Computed values

MnVO4 (Cmcm, No. 63) by r²SCAN → formation energy per atom -2.3 eV/atom
Bi2In2Te5 (P-3m1, No. 164) by vdW-DF-cx → formation energy per atom -0.2 eV/atom
RbNbSBr4 (P4/n, No. 85) by r²SCAN → formation energy per atom -1.3 eV/atom
Y4HfN5 (C2/m) by r²SCAN → formation energy per atom -2.0 eV/atom
Pd4Se (P-421c, No. 114) by r2SCAN+rVV10 → formation energy per atom -0.2 eV/atom
Sc2VRe3 (R-3m, No. 166) by r²SCAN → formation energy per atom -0.3 eV/atom
Ba2Zn3Ge5 (P-4m2, No. 115) by r²SCAN → formation energy per atom -0.4 eV/atom
HfGeTe3 (Pnma, No. 62) by r2SCANh → formation energy per atom -0.6 eV/atom
ScV2Ga4 (I4/mmm, No. 139) by r²SCAN → formation energy per atom -0.5 eV/atom
Hf2Ge (I4/mcm, No. 140) by r²SCAN → formation energy per atom -0.7 eV/atom
δ-VN by r²SCAN → formation energy per atom -1.2 eV/atom; vs measured: formation enthalpy = -217.3 kJ/mol (B1)
Hg2Au3In3Te8 (P-4, No. 81) by r2SCAN+rVV10 → formation energy per atom -0.2 eV/atom
Lu12Ta3MoO28 (P1, No. 1) by r²SCAN → formation energy per atom -3.6 eV/atom
ErNiAl (P-62m, No. 189) by r²SCAN → formation energy per atom -0.6 eV/atom
LiMg6In8RuF40 (P-1, No. 2) by r²SCAN → formation energy per atom -3.0 eV/atom
pyrochlore Nd2Tc2O7 by r²SCAN → formation energy per atom -2.7 eV/atom
Cu2ZnGeSe2S2 (Pmn21, No. 31) by HSE06 → formation energy per atom -0.5 eV/atom
La10MgTi7O30 (P3, No. 143) by r2SCAN+rVV10 → formation energy per atom -3.7 eV/atom
CsSmS2 (R-3m, No. 166) by r2SCAN+rVV10 → formation energy per atom -2.2 eV/atom
Sr3MnRuO7 (Cmcm) by r²SCAN → formation energy per atom -2.5 eV/atom
Sr4GeAs4 (P-43n, No. 218) by r2SCAN+rVV10 → formation energy per atom -1.2 eV/atom
BaGeSi3O9 (P-6c2, No. 188) by r2SCAN+rVV10 → formation energy per atom -2.9 eV/atom
BaSiN2 (Cmce, No. 64) by r²SCAN → formation energy per atom -1.4 eV/atom
Ta2NiRh5 (Pbam, No. 55) by r²SCAN → formation energy per atom -0.6 eV/atom